At the HLE16 level, monoclinic SrMgP2O7 in C2 (remark: doubtful) shows a directionally averaged hole effective mass (harmonic mean) of 4.645 m0.

According to PET-OMat-S (machine-learned potential), the (010) surface of Y2Al in Pnma (5.1 Å film) has a γ_surf of 0.90 J m-2.

According to PET-MAD-S 1.6 (machine-learned potential), Zn substituting for Mg in Sr4Mg3 in Cmmm (1 in 12) has an energy of substitution of 0.28 eV.

At the r²SCAN level, a neutral Hf vacancy (site 2 of 3) in Sc3Hf5N8 in R-3m (32-atom cell) shows a mean outward displacement of first-shell atoms from the defect site of 0.122 Å and a maximum host-atom displacement of 0.126 Å.